DFT results

| formula | symmetry | case | functional | remark | surface energy [J/m2] |
|---|---|---|---|---|---|
| FeNiAl₂ | P4/mmm, #123 | (211) surface plane | DFT (r2SCAN) | - | 2.32 |
| Cu₂SiO₃ | P6/mmm, #191 | (11-20) surface plane | DFT (r2SCAN) | may be polar | 0.49 |
| SrAu₄Zn₂ | I4/mmm, #139 | (321) surface plane | DFT (r2SCAN) | - | 0.76 |
| RbHf5N6 | P63/mmc | (0001) surface | DFT (r2SCAN) | - | 0.22 |
| half-Heusler TiNiGe | F-43m, #216 | (110) surface plane, non-spin-polarized | r2SCAN+rVV10 | - | 2.64 |
| Ra₂P | I-42d, #122 | (001) surface plane | r2SCAN+D4 | - | 0.45 |
| GeTe | Pnma, #62 | (001) surface plane | r2SCAN+rVV10 | - | 0.34 |
| NdNi₂Si₂ | I4/mmm, #139 | (112) surface plane, non-spin-polarized | DFT (r2SCAN) | - | 1.66 |